DFT results

Pt3GeSi (Cmcm, #63) was studied in r2SCAN+rVV10, where its density of states within about 0.2 eV of the Fermi level equals 0.327 states/eV per atom.

Within AM05, Mn2P (P-62m, #189) is found to have a density of states within about 0.2 eV of the Fermi level of 0.899 states/eV per atom, a spin polarisation near the Fermi level of 44.79 % and a largest spin moment on one atom of 2.551 μB. As measured, it has an ordered moment of 1.68 μB (hexagonal, for Mn, 4.2 K, Mn II site).

Within GGA-PBE, YMg3Si2 (P6/mmm, #191) (at a pressure of 1 GPa) is found to have a density of states within about 0.2 eV of the Fermi level of 0.470 states/eV per atom.

TiSnAs2Se2 (Imm2, #44) was studied in GGA-PBE, where its density of states within about 0.2 eV of the Fermi level equals 0.692 states/eV per atom.

Within GGA-PBE, CrFeAs2 (P-3m1, #164) (biaxially strained by +0.5% in the (0001) plane) is found to have a density of states within about 0.2 eV of the Fermi level of 0.653 states/eV per atom, a mean Fermi velocity of 3.412 10⁵ m/s, a spin polarisation near the Fermi level of 42.81 %, a largest spin moment on one atom of 2.394 μB, an energy relative to the unstrained cell of 0.474 meV/atom and a mean in-plane stress, positive in tension of 1.140 GPa.

Within r²SCAN, GaAlNSb (P3m1, #156) is found to have a density of states within about 0.2 eV of the Fermi level of 0.341 states/eV per atom.

HfTiGe2 (Cmmm, #65) was studied in optB86b-vdW, where its density of states within about 0.2 eV of the Fermi level equals 0.471 states/eV per atom.

RuCoSi2 (P2_1, #4) was studied in rev-vdW-DF2, where its density of states within about 0.2 eV of the Fermi level equals 0.630 states/eV per atom, its spin polarisation near the Fermi level equals -10.58 % and its largest spin moment on one atom equals 0.508 μB.

Within RPBE, MoCoZn2 (P4/mmm, #123) (under +4.5% shear between [001] and [110]) is found to have a density of states within about 0.2 eV of the Fermi level of 1.011 states/eV per atom, a mean Fermi velocity of 2.639 10⁵ m/s, a spin polarisation near the Fermi level of -50.99 % and a largest spin moment on one atom of 1.540 μB.

TiNbN2 (P4/mmm, #123) (under biaxial strain of +2.4% in the (110) plane, other dimensions fixed) was studied in GGA-PBEsol, where its density of states within about 0.2 eV of the Fermi level equals 0.499 states/eV per atom, its energy relative to the unstrained cell equals 26.34 meV/atom and its mean in-plane stress, positive in tension equals 17.30 GPa.

Heusler MnCo2Si (using the MnCo2Ge cell parameters) was studied in r²SCAN, where its density of states within about 0.2 eV of the Fermi level equals 0.316 states/eV per atom, its mean Fermi velocity equals 5.279 10⁵ m/s, its spin polarisation near the Fermi level equals 90.67 % and its largest spin moment on one atom equals 3.171 μB. As measured, unstrained MnCo2Si (L21, Fm-3m) has an ordered moment of 3.6 μB (for Mn).

RuCoNiSi6 (P3m1, #156) (under +3.6% shear between [1-100] and [11-20]) was studied in GGA-PBE, where its density of states within about 0.2 eV of the Fermi level equals 0.374 states/eV per atom, its energy relative to the unstrained cell equals 3.038 meV/atom and its shear stress equals 1.829 GPa.

Within DFT-LDA, CrCS (Pmn2_1, #31) (ε_[001] = -0.5%, uniaxial) is found to have a density of states within about 0.2 eV of the Fermi level of 0.638 states/eV per atom.

Within DFT-LDA, Pt6BiSb (I4mm, #107) (remark: doubtful) is found to have a density of states within about 0.2 eV of the Fermi level of 0.269 states/eV per atom.

TiOsSb (P31m, #157) was studied in r²SCAN, where its density of states within about 0.2 eV of the Fermi level equals 0.538 states/eV per atom.

Within GGA-PBEsol, 2H-Ag (biaxially strained by -2.4% in the (0001) plane) is found to have a density of states within about 0.2 eV of the Fermi level of 0.287 states/eV per atom and a mean Fermi velocity of 13.43 10⁵ m/s.

GeH (P4_2/mmc, #131) was studied in TPSS, where its density of states within about 0.2 eV of the Fermi level equals 0.286 states/eV per atom and its mean Fermi velocity equals 11.18 10⁵ m/s.

Within LAK, HfVO4 (R-3m, #166) is found to have a density of states within about 0.2 eV of the Fermi level of 0.449 states/eV per atom, a spin polarisation near the Fermi level of 100 % and a largest spin moment on one atom of 1.141 μB.

A15 V3Si (Pm-3n, #223) (biaxially strained by +1% in the (001) plane) was studied in GGA-PBEsol (remark: doubtful: the average over energy may be far from the value at the Fermi level itself, and can even change the other way), where its density of states within about 0.2 eV of the Fermi level equals 1.438 states/eV per atom.

Within PBE+D3(BJ), CsAgF3 perovskite (I4/mcm, #140) is found to have a density of states within about 0.2 eV of the Fermi level of 0.223 states/eV per atom.

Within PBE+D3(BJ), MgPb (P4/mmm, #123) (under biaxial strain of +3.6% in the (001) plane, other dimensions fixed) is found to have a density of states within about 0.2 eV of the Fermi level of 0.460 states/eV per atom, a mean Fermi velocity of 12.08 10⁵ m/s and a mean in-plane stress, positive in tension of 2.765 GPa.

Within optB88-vdW, NbTiSi4 (F222) is found to have a density of states within about 0.2 eV of the Fermi level of 0.262 states/eV per atom.

PdAuSn2 (P-3m1, #164) was studied in DFT-LDA, where its density of states within about 0.2 eV of the Fermi level equals 0.351 states/eV per atom and its mean Fermi velocity equals 9.520 10⁵ m/s.

Within r²SCAN, CoPt2Si6 (Immm, #71) (at a pressure of 2.5 GPa) is found to have a density of states within about 0.2 eV of the Fermi level of 0.149 states/eV per atom.

NaInH4 (R-3m, #166) was studied in GGA-PBEsol, where its density of states within about 0.2 eV of the Fermi level equals 0.120 states/eV per atom.

Within LAK, Fe2Pd3Ag3 (P4mm) (on the lattice of Fe2Co3Ag3) is found to have a density of states within about 0.2 eV of the Fermi level of 0.689 states/eV per atom and a largest spin moment on one atom of 3.382 μB.

PdNi5Sn2 (Pmm2, #25) (using the PdAg5Sn2 cell parameters) was studied in rSCAN, where its density of states within about 0.2 eV of the Fermi level equals 0.969 states/eV per atom, its spin polarisation near the Fermi level equals -46.70 % and its largest spin moment on one atom equals 0.735 μB.

AgGaV2O6 (P4/mmm, #123) was studied in GGA-PBEsol, where its density of states within about 0.2 eV of the Fermi level equals 0.305 states/eV per atom.

Nb2CN (P4/mmm, #123) was studied in r²SCAN, where its density of states within about 0.2 eV of the Fermi level equals 0.431 states/eV per atom and its mean Fermi velocity equals 7.976 10⁵ m/s.

Within rev-vdW-DF2, CrTaTe4 (P2/m, #10) (ε_[010] = +1%, uniaxial) is found to have a density of states within about 0.2 eV of the Fermi level of 0.423 states/eV per atom, a spin polarisation near the Fermi level of -3.61 %, a largest spin moment on one atom of 2.680 μB, an energy relative to the unstrained cell of 0.458 meV/atom and a uniaxial stress, positive in tension of 0.597 GPa.

RuIr (P-6m2) (-1% biaxial strain in the (10-10) plane) was studied in GGA-PBE, where its density of states within about 0.2 eV of the Fermi level equals 0.893 states/eV per atom, its mean Fermi velocity equals 5.456 10⁵ m/s, its energy relative to the unstrained cell equals 6.458 meV/atom and its mean in-plane stress, positive in tension equals -7.345 GPa.

Ba2PtCdC6 (Fm-3m, #225) was studied in GGA-PBE, where its density of states within about 0.2 eV of the Fermi level equals 1.091 states/eV per atom.